{"formula": "reaction acac* → CH3C(O)CHC(CH2)O* + H* on Al-terminated θ-CuAl2(001)", "case": "acac: acetylacetonate", "xc": "harmonic transition-state theory on RPBE//rev-vdW-DF2", "remark": "the surface itself rearranges", "log10 of the forward rate constant in s⁻¹ at 200 °C": 1.3, "log10 of the forward rate constant in s⁻¹ at 300 °C": 3.3, "log10 of the forward rate constant in s⁻¹ at 400 °C": 4.6, "300 °C reverse rate constant per site at unit coverages, log10(k/s⁻¹)": 3.2}
{"formula": "reaction Mo(N(CH3)2)4* → Mo(N(CH3)2)3* + N(CH3)2* on Mo(110) precovered with 11.4 O per nm²", "case": "slab cell with a surface area of 1.75 nm²", "xc": "harmonic transition-state theory on RPBE//rev-vdW-DF2", "remark": "includes a transfer of charge that depends on the cell, and is probably overstated; an adsorbed state may be short-lived; it may split as it lands; the layer has a lower arrangement that the search missed; the saddle has no imaginary mode on a rigid slab; the layer rearranges into a higher form than its reference, and a lower one may exist; getting through the layer probably has a higher barrier; may be too fast, as any rise to the separated fragments isn't counted", "log10 of the forward rate constant in s⁻¹ at 200 °C": -20.1, "log10 of the forward rate constant in s⁻¹ at 300 °C": -15.3, "log10 of the forward rate constant in s⁻¹ at 400 °C": -11.9}
{"formula": "SiHCH₃* dissociation to CH₃* + SiH* on TaSi₂(101̄2)-Si", "xc": "harmonic transition-state theory on r2SCAN+rVV10//rev-vdW-DF2", "remark": "the same calculation in rev-vdW-DF2 missed its lab check on barriers; the surface itself rearranges", "log10 of the forward rate constant in s⁻¹ at 200 °C": -2.2, "log10 of the forward rate constant in s⁻¹ at 300 °C": 0.3, "log10 of the forward rate constant in s⁻¹ at 400 °C": 2.1}
{"formula": "dissociation of adsorbed cyclo[CH(SiCl)CHCHCHCH] into cyclo[CH(Si)CHCHCHCH]* and Cl* on Co/Si-terminated CoSi(100)", "xc": "harmonic transition-state theory on r2SCAN+rVV10//rev-vdW-DF2", "remark": "the same calculation in rev-vdW-DF2 missed its lab check on barriers; the saddle has no imaginary mode on a rigid slab; the saddle is mainly another motion than the bond's breaking; the slab's lower magnetic state isn't used", "log10 of the forward rate constant in s⁻¹ at 200 °C": 7.0, "log10 of the forward rate constant in s⁻¹ at 300 °C": 8.1, "log10 of the forward rate constant in s⁻¹ at 400 °C": 8.8, "300 °C reverse rate constant per site at unit coverages, log10(k/s⁻¹)": 10.9}
{"formula": "the reaction Ir(CH3NC(CH2)NCH3)* → Ir* + CH3NC(CH2)NCH3* on Si-terminated IrSi(011) (axes b < a < c)", "xc": "harmonic transition-state theory on rev-vdW-DF2", "remark": "this method missed its lab check on barriers", "log10 of the forward rate constant in s⁻¹ at 200 °C": 0.5, "log10 of the forward rate constant in s⁻¹ at 300 °C": 2.7, "log10 of the forward rate constant in s⁻¹ at 400 °C": 4.3, "300 °C reverse rate constant per site at unit coverages, log10(k/s⁻¹)": 9.1}
{"formula": "reaction Ti(CH3CH(CH3)OH)(CH3CH(CH3)O)2(NH2)* → Ti(CH3CH(CH3)O)2(NH2)* + CH3CH(CH3)OH* on N/Ti-terminated TiN(100)", "xc": "harmonic transition-state theory on RPBE//rev-vdW-DF2", "log10 of the forward rate constant in s⁻¹ at 200 °C": 9.8, "log10 of the forward rate constant in s⁻¹ at 300 °C": 10.5, "log10 of the forward rate constant in s⁻¹ at 400 °C": 10.9, "300 °C reverse rate constant per site at unit coverages, log10(k/s⁻¹)": 8.2}
{"formula": "N,N'-dimethylacetamidinate (Me-amd) dissociation Al(Me-amd)Cl₂* → AlCl₂* + Me-amd* on Al/Ir-terminated IrAl(110)", "case": "Me-amd: N,N'-dimethylacetamidinate", "xc": "harmonic transition-state theory on optB88-vdW//rev-vdW-DF2", "remark": "the same calculation in rev-vdW-DF2 missed its lab check on barriers", "log10 of the forward rate constant in s⁻¹ at 200 °C": 11.4, "log10 of the forward rate constant in s⁻¹ at 300 °C": 11.9, "log10 of the forward rate constant in s⁻¹ at 400 °C": 12.2, "log10 of the reaction probability per gas-surface collision at 300 °C": 0.0}
{"formula": "cyclo[CH₂CH₂CHCHCH₂CHCHCH]* + O* → cyclo[CH₂CHCHCHCH₂CHCHCH]* + OH* on Rh(111)", "xc": "harmonic transition-state theory on r2SCAN+rVV10//rev-vdW-DF2", "remark": "the same calculation in rev-vdW-DF2 missed its lab check on barriers; a lower path, on which other bonds change too, may exist; the slab's lower magnetic state isn't used", "log10 of the forward rate constant in site⁻¹ s⁻¹ at 200 °C and unit coverages": 0.9, "log10 of the forward rate constant in site⁻¹ s⁻¹ at 300 °C and unit coverages": 3.1, "log10 of the forward rate constant in site⁻¹ s⁻¹ at 400 °C and unit coverages": 4.6, "300 °C reverse rate constant per site at unit coverages, log10(k/s⁻¹)": 0.7}
{"formula": "SiClI₂* dissociation to SiClI* + I* over the hexagonal MoSi₂(101̄1) surface with Si termination", "xc": "harmonic transition-state theory on optB88-vdW//rev-vdW-DF2", "remark": "the same calculation in rev-vdW-DF2 missed its lab check on barriers; the surface itself rearranges", "log10 of the forward rate constant in s⁻¹ at 200 °C": 11.8, "log10 of the forward rate constant in s⁻¹ at 300 °C": 12.0, "log10 of the forward rate constant in s⁻¹ at 400 °C": 12.1, "300 °C reverse rate constant per site at unit coverages, log10(k/s⁻¹)": 4.3}
{"formula": "reaction Al(CH3CH(CH2)CH3)(MeCp)* → Al(MeCp)* + CH3CH(CH2)CH3* on Al/Sc-terminated Al3Sc(111)", "xc": "harmonic transition-state theory on r2SCAN+rVV10//rev-vdW-DF2", "remark": "the same calculation in rev-vdW-DF2 missed its lab check on barriers", "log10 of the forward rate constant in s⁻¹ at 200 °C": 5.3, "log10 of the forward rate constant in s⁻¹ at 300 °C": 6.6, "log10 of the forward rate constant in s⁻¹ at 400 °C": 7.5, "300 °C reverse rate constant per site at unit coverages, log10(k/s⁻¹)": 3.6}
{"formula": "conversion of adsorbed CH₃CH₂C(O)CHCCHCHCH and adsorbed oxygen into adsorbed CH₃CHC(O)CHCCHCHCH and adsorbed OH on Ru(0001)", "xc": "harmonic transition-state theory on r2SCAN+rVV10//rev-vdW-DF2", "remark": "the same calculation in rev-vdW-DF2 missed its lab check on barriers; the barrier may be too low, as DFT didn't follow the whole path", "log10 of the forward rate constant in site⁻¹ s⁻¹ at 200 °C and unit coverages": 0.3, "log10 of the forward rate constant in site⁻¹ s⁻¹ at 300 °C and unit coverages": 2.4, "log10 of the forward rate constant in site⁻¹ s⁻¹ at 400 °C and unit coverages": 4.0, "300 °C reverse rate constant per site at unit coverages, log10(k/s⁻¹)": 3.7}
{"formula": "decomposition of adsorbed SiClI to adsorbed SiCl and adsorbed I on silicon-terminated TiSi(210) (indexed with b < c < a)", "xc": "harmonic transition-state theory on r2SCAN+rVV10//rev-vdW-DF2", "remark": "the same calculation in rev-vdW-DF2 missed its lab check on barriers", "log10 of the forward rate constant in s⁻¹ at 200 °C": 10.8, "log10 of the forward rate constant in s⁻¹ at 300 °C": 11.1, "log10 of the forward rate constant in s⁻¹ at 400 °C": 11.3, "300 °C reverse rate constant per site at unit coverages, log10(k/s⁻¹)": 12.2}
{"formula": "the reaction Cu(hfac)* + O* → Cu* + CF3C(O)2CHC(CF3)O* on Cu(111)", "case": "hfac: hexafluoroacetylacetonate", "xc": "harmonic transition-state theory on optB88-vdW//rev-vdW-DF2", "remark": "the same calculation in rev-vdW-DF2 missed its lab check on barriers; the saddle is only one stage's, and another may be higher; DFT didn't follow the whole path", "log10 of the forward rate constant in site⁻¹ s⁻¹ at 200 °C and unit coverages": 5.8, "log10 of the forward rate constant in site⁻¹ s⁻¹ at 300 °C and unit coverages": 6.8, "log10 of the forward rate constant in site⁻¹ s⁻¹ at 400 °C and unit coverages": 7.5, "300 °C reverse rate constant per site at unit coverages, log10(k/s⁻¹)": 12.0}
{"formula": "reaction Mo((CH3)3CNH)(NH)* → Mo((CH3)3CNH)N* + H* on Mo/N-terminated β-Mo2N(001)", "xc": "harmonic transition-state theory on optB88-vdW//rev-vdW-DF2", "remark": "the same calculation in rev-vdW-DF2 missed its lab check on barriers", "log10 of the forward rate constant in s⁻¹ at 200 °C": 1.2, "log10 of the forward rate constant in s⁻¹ at 300 °C": 3.3, "log10 of the forward rate constant in s⁻¹ at 400 °C": 4.8, "300 °C reverse rate constant per site at unit coverages, log10(k/s⁻¹)": 4.0}
{"formula": "the reaction C2H2* → CHC* + H* on Ir(211)", "xc": "harmonic transition-state theory on RPBE//rev-vdW-DF2", "log10 of the forward rate constant in s⁻¹ at 200 °C": 9.4, "log10 of the forward rate constant in s⁻¹ at 300 °C": 10.1, "log10 of the forward rate constant in s⁻¹ at 400 °C": 10.6, "300 °C reverse rate constant per site at unit coverages, log10(k/s⁻¹)": 5.4, "log10 of the reaction probability per gas-surface collision at 300 °C": 0.0}
{"formula": "SiH₂N(CH₃)₂* dissociation to N(CH₃)₂* + SiH₂* on Si-terminated TiSi₂ (C54) (111)", "xc": "harmonic transition-state theory on r2SCAN+rVV10//rev-vdW-DF2", "remark": "the same calculation in rev-vdW-DF2 missed its lab check on barriers", "log10 of the forward rate constant in s⁻¹ at 200 °C": 6.3, "log10 of the forward rate constant in s⁻¹ at 300 °C": 7.6, "log10 of the forward rate constant in s⁻¹ at 400 °C": 8.6, "300 °C reverse rate constant per site at unit coverages, log10(k/s⁻¹)": 8.9}